Simulation summary

## O vacancy with added NH near the interface of amorphous Al2O3 on ZnO(11-20), 0.5 Å into the amorphous Al2O3 from interface 1
TASK results
remark: one site in one model; shallow levels aren't counted; its depth differs with its charge
stable charge with the Fermi level at the VBM of ZnO: 2 e
stable charge with the Fermi level at the CBM of ZnO: 0.00 e